## stillwellite-type SrBPO5, neutral He_i, 24 atoms per supercell, pure elements as reference
optB88-vdW results
remark: doubtful: it includes the strain energy of another functional's geometry
energy of formation: 0.89 eV

## TiCo4Au (F-43m, no. 216), Pt_Au, 1/4 substitution
r2SCAN results
remark: doubtful
substitution energy: -0.89 eV

## Cd4Se3Te(11-20) slab (R3m, no. 160), t_film = 10.9 Å
HSE06 results
IP: 5.98 eV

## Sr2Zn2GeSn (P-6m2), (11-20) surface, 8.9 Å film
HSE06 results
calculated bandgap: 0.65 eV